Simulation summary

orthorhombic Ir$_2$Mo (Cmcm, no. 63), (010) face, 14.3 Å thick layer
functional: r²SCAN
work function Φ: 5.50 eV

monoclinic ordered InTe$_{0.5}$Se$_{0.5}$ (Cm, no. 8), 2D form, 4 layers thick
functional: r²SCAN+D3(BJ)
remark: doubtful
ionization potential: 5.35 eV

tetragonal Cu$_3$Pt$_2$ (P4$_2$/m, no. 84)
functional: MEAM (force field)
VRH shear modulus G: 48.30 GPa
isotropic Young's modulus in the Voigt–Reuss–Hill (VRH) scheme: 132.6 GPa
second-order elastic constant C$_{11}$: 222.6 GPa
second-order elastic constant C$_{12}$: 136.2 GPa
second-order elastic constant C$_{13}$: 156.4 GPa
second-order elastic constant C$_{33}$: 226.4 GPa

AlB2 (P6/mmm), (11-20) surface, 7.5 Å film
functional: WC
D(E) averaged from about 0.2 eV below to about 0.2 eV above E$_F$: 0.189 states/eV per atom